DFT results

Calculations on Ta2MoWN2 [P21/m] with PBEsol yield a volume of 12 Å3/atom.

With SevenNet-0 (machine-learned potential), we obtain for rhombohedral TiAlCu3 [R-3m, #166] (R-3m order with 37% unlike pairs) (remark: doubtful: a label or description may not fit the structure that was computed) a relative energy vs. the R3m ordering with 57% heteroatomic pairs of 40.06 meV atom⁻¹.

Experimentally, UAs (Pm-3m) has a bulk modulus of 121.6 GPa (8-coordinate, high-pressure phase). With r2SCAN, we obtain for cubic UAs [Pm-3m, #221] an incompressibility of 102 GPa.

With AM05, we obtain for trigonal CsCdCoH6 [P312, #149] (at 3 GPa) an electron band mass of 0.87 m_0.

With PBEsol, we obtain for monoclinic AgCu3 [C2/m, #12] a theoretical electronic band gap of 0.0 eV.

With PBEsol, we obtain for tetragonal Ti4FeCu3 [P4/mmm, #123] a density of states N(E) averaged over approximately E_F ± 0.2 eV of 1.125 states/eV per atom, a spin polarization near E_F of 0.35 % and a largest atomic spin magnetic moment of 0.490 Bohr magnetons.

With evGW0@r²SCAN, we obtain for NaLiWO4 [I-4] a theoretical electronic band gap of 7.8 eV.

With PET-OMAD-S (machine-learned potential), we obtain for CdSn4Se5 [I4/m] (-0.75% biaxial strain in the (001) plane) a volume of 25 Å3/atom.

Calculations on orthorhombic In3BN4 [Imm2, #44] with r2SCAN yield a volume of 13 Å3/atom.

Calculations on tetragonal Sr2NiO3Br [P4/nmm, #129] with HSE06 yield a theoretical electronic band gap of 0.0 eV.

With SevenNet-0 (machine-learned potential), we obtain for Bi4Ta2O11 [P-1] a volume of 15 Å3/atom.

Calculations on orthorhombic In3NAs2 [Imm2, #44] with r2SCAN yield a volume of 23 Å3/atom.